Formula	Space group	Functional	Bulk modulus K [GPa]
Sn4KSe8	R-3m, rhombohedral	r2SCAN	19
CoPrGe3	I4mm, tetragonal	r2SCAN	105
TiSc4N5	I4/m, tetragonal	PBEsol	230
MgZn4S5	I-4	r2SCAN	74
Sn2Ti	Fddd, orthorhombic	r2SCAN	91
BaAl2Sb2O7	R32	r2SCAN+rVV10	64
Co5Mn6Ge	Cmmm, orthorhombic	r2SCAN	104
Ti2ScN	Cmmm, orthorhombic	r2SCAN	126
Hg3TeSe2	Cc, monoclinic	r2SCAN+rVV10	49
K2NiF4-type Ba2RuO4	I4/mmm	r2SCAN	120
AuAgO2	C2/m, monoclinic	r2SCAN	60
K3LiIrO4	C2/c	r2SCAN	44
ThSr3Se7	Imm2, orthorhombic	r2SCAN+rVV10	48
Al2Re2ThB	P4/mmm, tetragonal	r2SCAN	178
In4Te3S	P63mc	r2SCAN+rVV10	25
Mo2Ag2O7	P-1, triclinic	r2SCAN+rVV10	71
cubic Laves phase Zn2Zr	-	r2SCAN	113
ordered Mg0.8Zn0.2Se	I-4, tetragonal	r2SCAN+rVV10	54
ThRu2Si2	I4/mmm	r2SCAN	175
CaAuIn2	Cmcm	r2SCAN	64
Y6Te2S	P21/c, monoclinic	r2SCAN	58
Mg2NbN3	C2/c	r2SCAN	155
Cd(H2PO2)2	C2/c	r2SCAN+D4	24
ordered AgInTe0.5S1.5	C2, monoclinic	r2SCAN+rVV10	55